Simulation summary

Compound	System	Functional	Remark	Ground-state Bader charge of Cu [e]	net Bader charge of the core-ionized copper atom, core-hole charge included [e]
Cu(100) (clean surface)	surface Cu atom (bonded to 8 Cu, and to Cl of the adsorbate; level with the adsorbate-free surface's top heavy atom; one of 8 alike) beside reacted Cl2 (split into 2 × Cl (on Cu)), coverage 0.99 per nm²	r2SCAN on r2SCAN+rVV10 geometries	other products may be lower	0.12	0.60